DFT results

At the GGA-PBEsol level, HfTe in P6_3/mmc shows a computed energy gap of 0.00 eV.
At the evGW0@PBEsol level, C6H10S6 in C2 (at 6 GPa) shows a computed smallest valence-to-conduction band gap at the same k-point of 3.062 eV.
According to v2-sregTM, CoPt2Pd2 in I4/mmm has a near-Fermi-level density of states (DOS, window half-width ≈ 0.2 eV) of 1.192 states/eV per atom, a DOS spin polarization near EF of -24.64 % and a largest single-site spin moment (m_max) of 2.053 μ_B.
At the LDA level, V4N in Pm-3m (+1% biaxial strain in the (110) plane) shows a volume per atom of 11.4 A^3/atom.
According to HSE, Hf3Ti2Se9Te in P3m1 (at 3 GPa) has a computed energy gap of 0.00 eV.
According to mTASK, tin(IV) fluoride in C2/c (at 3 GPa) (remark: doubtful) has a directionally averaged hole effective mass (harmonic mean) of 3.576 m0.
According to SevenNet-l3i5 (machine-learned potential), LaIrSbO6 in P312 has a G_Hill of 42.24 GPa, an isotropic Young's modulus in the Voigt–Reuss–Hill (VRH) scheme of 115.1 GPa, an elastic stiffness c11 of 213.0 GPa, an elastic stiffness c12 of 130.8 GPa, an elastic stiffness c13 of 106.4 GPa and an elastic stiffness c33 of 165.7 GPa.
According to r²SCAN+SOC, TaMo2B2 in P4/mbm (+1.6% biaxial strain in the (001) plane) has a near-Fermi-level density of states (DOS, window half-width ≈ 0.2 eV) of 0.485 states/eV per atom and a mean biaxial stress (tension positive) of 9.356 GPa.
At the MS1 level, tetragonal silicon disulfide in I-42d (at 3 GPa) shows a directionally averaged hole effective mass (harmonic mean) of 1.089 m0.
According to r²SCAN+rVV10, SnGe3Se3Te in Pm (+2.25% shear strain between [010] and [100]) has a directionally averaged hole effective mass (harmonic mean) of 0.384 m0, a strain energy per atom of 1.484 meV atom⁻¹ and a shear stress τ of 0.810 GPa.
According to r²SCAN, ordered Zr0.5Ti0.5Co in P4/mmm (P4/mmm order with 33% unlike pairs) (remark: doubtful: the cells may be in different spin or electronic states, so their differences needn't come from the stated change) has a volume per atom of 14.2 A^3/atom.
According to SOGGA, ScTiAg4 in P4/mmm has a ΔEf of -0.15 eV atom⁻¹.